Task: estimate the PBEsol on r2SCAN geometries result for an La atom inserted into amorphous Al2SiO5 (lowest-energy site per supercell, averaged over supercells) (remark: not checked against measurements; a learned potential made the glass; a charge between them is left out, as it didn't stay on the guest).
Answer: trap level E_t − E_v (1+/3+) 2.83 eV

Task: estimate the r2SCAN ΔSCF on r2SCAN+rVV10 geometries result for an O atom (bonded to C) of intact adsorbed CO on a-HfO2 (6.7 OH/nm²) (adsorbate coverage of 0.84 per nm²) (remark: its lab check passed, but had no case like this; one small patch, and a learned potential made the glass; less sure, as electrons probably drifted into a level that the hole pulls down).
Answer: O 1s XPS peak position on a binding-energy scale zeroed at the adsorbate-free surface's vacuum level and calibrated with one measured line 539.96 eV, O 1s core-level shift with respect to the substrate line 5.61 eV and O 1s final-state shift vs. the substrate line 1.19 eV

Task: estimate the r2SCAN+rVV10 result for the P21/c monoclinic phase of ZrO2 with Sc dopants on 3.12% of cation sites and Nb co-dopants on 3.12% (σ = 0, single SQS configuration, Zr30ScNbO64).
Answer: effective CN of Sc 6.6, average bond length of Sc 2.156 Å, effective CN of Zr 6.7, average bond length of Zr 2.141 Å, effective CN of Nb 6.4 and average bond length of Nb 2.042 Å

Q: What does r2SCAN + spin-orbit coupling + Boltzmann transport with a constant relaxation time give for Ga2 Ni3 Y1 [#191] (r2SCAN-optimized geometry) (remark: the same calculation in r2SCAN missed its lab check on Hall coefficients for a constant mean free path; the mean Hall coefficient's sign depends on the scattering that is assumed; so anisotropic that a polycrystal's value can lie far from the mean)?
A: The ordinary Hall effect (OHE) coefficient in a weak a-axis magnetic field at 295 K (negative for electrons) is -0.260 ×10⁻¹⁰ m³/C, the 295 K low-field ordinary Hall coefficient (B along c, electrons negative, holes positive) is 0.896 ×10⁻¹⁰ m³/C and the directionally averaged low-field Hall coefficient R_0 at T = 295 K is 0.125 ×10⁻¹⁰ m³/C.

Q: What does PBEsol ΔSCF on r2SCAN geometries give for an O atom (bonded to 3 Hf at 1.95 to 2.19 Å; 2.3 Å from the defect's centre; 3.9 Å into the amorphous HfO2 from the electrode's outer plane) at interstitial O (1.7 Å into the amorphous HfO2 from the electrode's outer plane) in a stack of HfO2 (amorphous) contacted on both sides by TiN(001) (remark: atoms' shifts narrowly missed their lab check; one small model of the interface; the stack has a lower, rebuilt form; includes a wider rearrangement of the stack; atoms move off their sites)?
A: The O 1s chemical shift relative to the same atom in the absence of the defect is -0.40 eV, the O 1s initial-state shift referenced to the same atom without the defect is -0.74 eV and the O 1s chemical shift due to final-state effects, relative to the same atom in the defect-free system is 0.34 eV.

Task: estimate the r2SCAN+rVV10 result for In-doped tetragonal (P42/nmc) HfO2 with In on 6.25% of cation sites and compensating vacancies on 1.56% of O sites (0% biaxial strain relative to the polar phase's (111) plane, lowest-energy orientation for this phase, one Hf30In2O63 SQS cell) (remark: not checked against measurements; the tetragonal cell is distorted, and is tetragonal only on average).
Answer: average high-frequency dielectric constant ε_∞ 4.70

Task: estimate the PBE0-D3(BJ)//ωB97X-D3(BJ) result for the gas-phase dissociative electron attachment e⁻ + InMe2(StBu) → InMe2 + StBu⁻ (remark: not checked against measurements).
Answer: thermochemical threshold E_th(0 K) 1.21 eV

Task: estimate the RPBE + harmonic transition-state theory on rescaled rev-vdW-DF2 geometries and vibrations result for inward migration of oxygen at the Al/Co-terminated (110) surface of CoAl (most weakly bound O adatom at a coverage of 10.3 atoms/nm² (7 per cell), the rest remaining adsorbed, from its most stable surface site to its most stable subsurface site within 2.15 Å of the surface) (remark: not checked against measurements; magnetic, but relaxed without spin).
Answer: decadic logarithm of the 200 °C rate coefficient in s⁻¹ -2.5, decadic logarithm of the 300 °C rate coefficient in s⁻¹ 0.3 and decadic logarithm of the 400 °C rate coefficient in s⁻¹ 2.1

Q: What does ωB97M-V//r2SCAN+rVV10 with a CCSD(T) cluster correction give for the reaction O-H* + SiCl4 → O-SiCl3* + HCl on methyl-terminated amorphous SiO2 with residual OH (2.8 Si-CH3 and 1.4 OH per nm²), a model of SiOCH (surface cell area 1.45 nm²) (remark: r2SCAN+rVV10 missed its lab check on barriers; one patch of a glass that a learned potential made; the slab may have a lower form)?
A: The transition-state level, with the zero of energy at the separated reactants is 0.65 eV.

Q: What does LAK on r2SCAN geometries give for a Ga atom (bonded to 4 O; 2.71 Å from the defect) at interstitial H (charge -1; as a hydroxyl; nearest metals Zn at 2.5 Å, Ga at 2.7 Å, Ga at 2.8 Å, Zn at 2.8 Å and In at 2.9 Å) in amorphous InGaZnO4 cooled from the melt at 3 K/ps (remark: such values missed their lab check; a learned potential made the glass; metals trap two of the electrons, and in HSE06 such forms are almost never as stable as charge +1)?
A: The quadrupole interaction constant C_Q of the ⁷¹Ga nucleus is 26.6 MHz.

Task: estimate the PBE0-D3(BJ)/SMD//B3LYP-D4 result for the Si(OSiH3)2(NH2)-OSiH3 + OH⁻ reaction in water (Si–O cleavage, silicon oxynitride cluster model) (explicit solvation by 3 further H2O, 1 mol dm⁻³ etchant, by an associative mechanism) (remark: this method missed its lab check).
Answer: relative Gibbs energy of the pre-reactive complex (25 °C, separated reactants as zero) 36.7 kJ/mol, Gibbs energy of activation Δ‡G for TS1 measured from the isolated reactants (formation of the Si-O bond, 25 °C) 51.7 kJ/mol, Gibbs free energy change for forming the intermediate adduct from the separated reactants at 25 °C 4.5 kJ/mol, ΔG(isolated reactants → transition state 2) for cleavage of the Si–O bond at 25 °C 32.4 kJ/mol and G(product complex) − G(separated reactants) at 25 °C -21.0 kJ/mol

Task: estimate the PBEsol ΔSCF on r2SCAN+rVV10 geometries result for an O atom (bonded to H and O) of intact adsorbed H2O2 on clean Ir(111) (adsorbate coverage of 0.98 per nm²) (remark: at best metastable, as a reacted form is lower).
Answer: O 1s XPS peak position on a Fermi-referenced binding-energy scale calibrated with one measured line 531.63 eV

Q: What does PBEsol ΔSCF on r2SCAN+rVV10 geometries give for an I atom (bonded to Hf, and to Ru of the surface) of intact adsorbed HfI4 on Ru(0001), with a quarter layer of O in hcp hollows (2×2) (coverage 0.99 per nm²) (remark: not checked against measurements; partly dissociated, with a bond stretched by over 18%; a bond of the surface opens)?
A: The I 3d5/2 BE shift (after adding the work function of the surface without adsorbates, reference: I attached to Hf in HfI4 vapor) is -1.44 eV.

Task: estimate the r2SCAN+rVV10//rev-vdW-DF2 result for the reaction CCCC* → 2 C2* on Si-terminated C54-TiSi2(111) (remark: the same calculation in rev-vdW-DF2 missed its lab check; the surface itself rearranges).
Answer: activation barrier relative to the adsorbed reactant 1.14 eV

Task: estimate the r2SCAN + spin-orbit coupling + Boltzmann transport with a constant mean free path result for ScRh3 [Pm-3m] (r2SCAN structure) (remark: not checked against measurements).
Answer: transverse orbital magnetoresistance Δρ/ρ at Bλ = 100 T nm (averaged over three axes) 0.70 %, transverse orbital magnetoresistance Δρ/ρ at Bλ = 1000 T nm (averaged over three axes) 32 %, longitudinal orbital MR (three-axis average, field × mean free path = 100 T nm) 0.17 % and longitudinal orbital MR (three-axis average, field × mean free path = 1000 T nm) 3.3 %

Task: estimate the HSE06 result for Cr on Al's site in α-Al2O3 [R-3c] (remark: this method missed its lab check on levels).
Answer: 300 K emission peak width (FWHM) for capture of a VBM hole by the -1 charge state 0.89 eV